amorphous InGaZnO4, O atom (bonded to 2 In and 2 Ga; 3.73 Å from the defect) at an O vacancy (charge 0; the missing O was bonded to 3 In and 1 Ga; nearest metals In at 1.7 Å, In at 2.2 Å, Ga at 2.2 Å, In at 2.3 Å and Ga at 3.5 Å) by HSE06 on r2SCAN geometries (remark: such values missed their lab check; a learned potential made the glass; it may ionize in a larger cell) -> ¹⁷O quadrupolar coupling constant C_Q -1.81 MHz